Simulation summary

In on Si's site with added H near the interface of HfO2/SiO2 on Si0.75Ge0.25(001) strained to Si, 3.0 Å into the Si0.75Ge0.25 from interface 1, the upper (001) face of Si0.75Ge0.25 against SiO2 | DFT (r2SCAN) (remark: one site in one model; shallow levels aren't counted) | defect charge q stable over the whole Si<sub>0.75</sub>Ge<sub>0.25</sub> bandgap 0.00 e